Computed values

Compound	Space group	System	Functional	Lowest optical phonon at the zone centre (negative if imaginary) [cm⁻¹]
Ti2KCP	P4mm	-2.25% (110) biaxial strain, out-of-plane dimension fixed	MACE-MPA-0 (machine-learned potential)	93.76
KMgBi	P4/nmm	+2.25% shear strain between [100] and [001]	PBE+D3	52.42
tin(II) bromide	-	2D sheet	PET-OMat-S (machine-learned potential)	48.07
3R-CuLaO2	-	-	DFT-PBEsol	112.9
YSc2InN4	Pmm2	-	PET-OMAD-S (machine-learned potential)	107.2
wurtzite zinc sulfide	P63mc	-	DFT-r2SCAN	71.65
LiO4Cl	Cmcm	-	MACE-MPA-0 (machine-learned potential)	-42.63
Ga3ScO6	R3	-	MACE-MPA-0+D3(BJ) (machine-learned potential)	154.4